DFT results

CdHgSe2 (I-42d) was studied in r2SCAN (remark: without LO-TO splitting), where its top zone-centre optical mode equals 186 cm-1.

Tl₃InP₂Sb₂ (C2) was studied in HSE06, where its lowest optical-branch frequency at the BZ center (negative for an imaginary mode) equals 32.99 cm-1.

Within PET-MAD-S 1.6 (machine-learned potential), Hf₆CuAg₅ intermetallic (Cmm2) is found to have an average volume per atom of 19 Å^3/atom.

calcite (CaCO₃) (P = 7.5 GPa) was studied in PBEsol, where its elastic modulus C33 equals 108.1 GPa, its elastic modulus C44 equals 42.65 GPa, its Poisson's ratio (Voigt–Reuss–Hill average) equals 0.364, its longitudinal sound velocity v_l (polycrystalline) equals 7.356 km/s, its transverse acoustic velocity v_T in polycrystalline form equals 3.400 km/s and its Θ_D (elastic) equals 509.1 K. Experiment gives CaCO3 (R-3c) at ambient pressure a Debye temperature of 495 K (298 K, from elastic constants, sound velocities). Experiment gives CaCO3 (calcite, R-3c) at ambient pressure a C33 of 83.1 GPa (single crystal, 298 K), a C44 of 34.2 GPa (single crystal, 298 K), a Poisson's ratio of 0.317, a longitudinal speed of sound of 6.64 km/s (isotropic polycrystal average) and a transverse speed of sound of 3.5 km/s.

Within PBEsol, cesium beryllium phosphide (Cs₄BeP₂) (R3̄m) is found to have a m_e* of 0.33 m_0.

Cd4Hg3S6Se (R3m) (at 2 GPa) was studied in r2SCAN, where its relative volume change equals -3.128 %.

potassium cesium fluoride (KCs₂F₃) (I4/mmm) was studied in r2SCAN, where its m_e* equals 0.67 m_0.

Within PET-OMAD-S (machine-learned potential), strontium hafnium sulfide (Sr₂HfS₄) (Pbam) is found to have a Voigt–Reuss–Hill shear modulus of 31.26 GPa, a Hill Young's modulus E_H of 79.35 GPa, a Poisson's ratio (Voigt–Reuss–Hill average) of 0.269, a longitudinal sound velocity v_l (polycrystalline) of 4.565 km/s, a transverse acoustic velocity v_T in polycrystalline form of 2.565 km/s and a Θ_D (elastic) of 294.3 K.

Within LDA, hafnium oxide (HfO₂) (Pca2₁) is found to have a computed bandgap of 4.3 eV. Experimentally, HfO2 (phase not stated) has a band gap of 5.78 eV.

Within PBE0, KNa2LaI6 (R3) is found to have a computed smallest valence-to-conduction band gap at the same k-point of 5.340 eV.

indium tin fluoride (In₂SnF₄) (I4/mmm) was studied in vdW-DF2, where its average volume per atom equals 22 Å^3/atom.

Within revTPSS, HfZrCo₂Zn intermetallic (Imm2) ([010] axis strained uniaxially by +2.25%) is found to have a DOS within ~0.2 eV of E_F of 0.912 states/eV per atom.

strontium calcium zinc arsenide (SrCaZnAs₂) (Cmc2₁) was studied in r2SCAN, where its average volume per atom equals 25 Å^3/atom.

Within PBEsol, B₃P₂Sb (P3m1) is found to have a computed bandgap of 0.0 eV.

Within PBEsol, zirconium niobium selenide (ZrNbSe₄) (I4̄m2) (-1.5% strain along [001], no Poisson relaxation) is found to have a nearest-neighbor distance averaged over all atoms of 2.592 Å, a shortest Nb–neighbor distance in the first coordination shell of 2.593 Å and a maximum distance from Nb to its first-shell neighbors of 2.607 Å.

PtZrSe₃Te (P3m1) was studied in HSE06, where its computed bandgap equals 0.0 eV.